bare Ru(0001) surface, reaction Ru(EtCp)2 → C14H17Ru* + H* (by C-H scission; Ru(EtCp)2 = bis(ethylcyclopentadienyl)ruthenium) at a full inhibitor layer of methoxytrimethylsilane (bound by SiMe3(OMe) → SiC4H11O* + ½ H2; 2.5 per nm²), 1.57 nm² cell
functional: r²SCAN+rVV10
remark: an unconfirmed saddle
C–H distance of the forming or breaking bond in the activated complex: 1.41 angstrom
H–Ru distance of the forming or breaking bond in the activated complex: 3.44 angstrom
C–Ru distance of the forming or breaking bond in the activated complex: 2.25 angstrom

bare W(110), reaction HfCp(NMe2)3 → C11H22HfN3* + H* (by C-H scission; HfCp(NMe2)3 = (cyclopentadienyl)tris(dimethylamido)hafnium) at a full inhibitor layer of thiophene (bound by thiophene → C4H4S*; 2.7 per nm²), 1.48 nm² cell
functional: r²SCAN+rVV10
C–H distance of the forming or breaking bond in the activated complex: 1.79 angstrom
H–W distance of the forming or breaking bond in the activated complex: 2.11 angstrom
C–W distance of the forming or breaking bond in the activated complex: 3.66 angstrom